Task: estimate the r²SCAN result for the complex formed by aluminum replacing zinc and silver replacing zinc in B4 zinc monoxide (charge 0, C1 symmetry, local vibrational mode: the 6th highest of 8, in a phonon gap).
Answer: vibration angle of the defect's Al atom with respect to the c-axis 78 degrees

Q: What does r²SCAN give for the complex formed by the nitrogen self-interstitial and boron replacing gallium in wurtzite gallium mononitride (charge 0, Cs symmetry, local vibrational mode: the 3rd highest of 10)?
A: The vibration angle of the defect's B atom with respect to the c-axis is 21 degrees.